{"compound": "P1 Pd1 Rh1", "space_group": "P4/nmm", "method": "SevenNet-l3i5 (machine-learned potential)", "remark": "without LO-TO splitting", "highest zone-center phonon frequency [cm-1]": 462}
{"compound": "As1 O6 Pb1 Sb1", "space_group": "P312", "system": "on the lattice of BaSbAsO6", "method": "evGW0@r²SCAN", "calculated smallest direct gap [eV]": 4.959}
{"compound": "AgVO3", "space_group": "C2/m", "system": "on the lattice of AgTaO3", "method": "r2SCAN", "calculated smallest direct gap [eV]": 1.751}
{"compound": "Cd1 Mn1 Pd1 Ti1", "space_group": "Pmmm", "system": "-1.5% biaxial strain in the (010) plane", "method": "r2SCAN", "remark": "doubtful", "net magnetic moment [μB/atom]": 0.37}
{"compound": "3R-tantalum(IV) sulfide", "space_group": "R3m", "system": "-0.5% biaxial strain in the (0001) plane", "method": "r²SCAN+D3(BJ)", "strain normal to the (0001) plane [%]": 0.117}
{"compound": "Mg2Cu2BiSb", "space_group": "P-4m2", "method": "PBEsol", "density of states within about 0.4 eV of the Fermi level [states/eV per atom]": 0.167, "shear modulus (Hill average) [GPa]": 35.01, "Young's modulus (Hill average) [GPa]": 89.87, "elastic constant C11 [GPa]": 115.6, "elastic constant C12 [GPa]": 43.02, "elastic constant C13 [GPa]": 49.37}
{"compound": "SrRuFeO6", "space_group": "P-31c", "method": "mBEEF", "net magnetic moment [μB/atom]": 0.67}
{"compound": "Al1 H5 Na2", "space_group": "P4/mmm", "system": "+3.6% biaxial strain in the (110) plane, other dimensions held", "method": "r²SCAN+rVV10", "hole mass (harmonic mean over directions) [m_e]": 0.967, "median energy of the optical transitions [eV]": 7.380, "energy relative to the unstrained cell [meV/atom]": 7.068, "mean in-plane stress, positive in tension [GPa]": 2.477}
{"compound": "Na1 Nb1 O6 W1", "space_group": "P-421m", "method": "G0W0+BSE", "binding energy of the lowest direct exciton [eV]": 0.619, "reflectance at 589 nm [%]": 15.69, "refractive index at 589 nm": 2.312}
{"compound": "Mn8O", "space_group": "Fm-3m", "method": "vdW-DF-cx", "remark": "doubtful", "density of states within about 0.2 eV of the Fermi level [states/eV per atom]": 0.996, "spin polarisation near the Fermi level [%]": 37.29, "largest spin moment on one atom [μB]": 2.020}
{"compound": "Ag2 Au1 Rb1 S2", "space_group": "C2/m", "system": "C2/m order with 33% unlike pairs", "method": "HSE06", "calculated band gap [eV]": 2.72}
{"compound": "Co2 Fe5 Ni5", "space_group": "C2/m", "method": "EAM (force field)", "remark": "doubtful: it relaxed to a cell whose proportions differ from the given one's by over 8%", "volume [Å³/atom]": 11.3}
{"compound": "In2 Ni5 Pd1", "space_group": "I4/mmm", "method": "r2SCAN", "elastic constant C13 [GPa]": 140.0, "elastic constant C33 [GPa]": 217.5, "elastic constant C44 [GPa]": 103.3, "largest spin moment on one atom [μB]": 0.408, "Poisson's ratio (Hill average)": 0.314, "longitudinal speed of sound in a polycrystal [km/s]": 5.191}
{"compound": "ordered Ti0.25Zr0.75Rh", "space_group": "Pmmm", "method": "PET-OMat-S (machine-learned potential)", "remark": "without LO-TO splitting", "highest zone-center phonon frequency [cm-1]": 239}
{"compound": "orthorhombic iodine", "space_group": "Cmce", "method": "r²SCAN+D3(BJ)", "remark": "doubtful", "hole mass (harmonic mean over directions) [m_e]": 1.470}
{"compound": "Mg2In4AlZnSn4", "space_group": "I222", "system": "-0.5% biaxial strain in the (010) plane", "method": "PBEsol", "calculated band gap [eV]": 0.00}
{"compound": "Cd6SSe2Te3", "space_group": "Pmm2", "method": "r2SCAN", "mean electron effective mass [m_e]": 0.10}
{"compound": "C4 Ta1 V5", "space_group": "P4/m", "method": "PBEsol", "formation energy [eV/atom]": -0.34}
{"compound": "Ag1 Au1 Cl6", "space_group": "P312", "method": "HSE06", "remark": "doubtful", "calculated band gap [eV]": 0.79}
{"compound": "Al1 Cu4 In1 S6", "space_group": "Cm", "system": "+1% uniaxial strain along [001]", "method": "PBEsol", "density of states within about 0.4 eV of the Fermi level [states/eV per atom]": 0.496, "energy relative to the unstrained cell [meV/atom]": 0.450, "uniaxial stress, positive in tension [GPa]": 0.767}
{"compound": "Cd2 Hg1 Pb2 Se5", "space_group": "Cm", "method": "r2SCAN", "formation energy [eV/atom]": -0.52}
{"compound": "Cd5 Hg2 S1 Te6", "space_group": "Cm", "system": "+1.2% biaxial strain in the (001) plane", "method": "r2SCAN", "volume [Å³/atom]": 34.1}
{"compound": "Cu8 V1", "space_group": "I4/mmm", "system": "+1.5% uniaxial strain along [001]", "method": "r2SCAN", "remark": "not the ground state", "density of states within about 0.2 eV of the Fermi level [states/eV per atom]": 0.445, "spin polarisation near the Fermi level [%]": 21.42, "largest spin moment on one atom [μB]": 2.115, "energy relative to the unstrained cell [meV/atom]": 0.701, "uniaxial stress, positive in tension [GPa]": 1.405}
{"compound": "Ir1 Mn3 Rh1 Se8", "space_group": "Cm", "method": "LDA", "remark": "not the ground state", "net magnetic moment [μB/atom]": 0.82}